First-principles data

monoclinic RbLiWO₄ [Cc, no. 9] / DD-r2SCANH with spin-orbit coupling / calculated band gap 8.71 eV
hexagonal LaPuOF₅ [P6̄m2, no. 187] / DFT (r2SCAN) / energy of formation -4.06 eV per atom
scheelite-type potassium perrhenate / DFT (r2SCAN) / density 4.73 g/cm³ / energy above competing phases -211 meV/atom / cohesive energy 5.35 eV/atom [expt.: density 4.68 g/cm³ (tetragonal)]
orthorhombic SrBiO₂Br [Cmcm, no. 63] / G0W0@r2SCAN (with r2SCAN's spin-orbit coupling added) / calculated least direct gap by G0W0 with spin-orbit coupling 4.80 eV / calculated excess of the least direct gap over the band gap by G0W0 with spin-orbit coupling 0.07 eV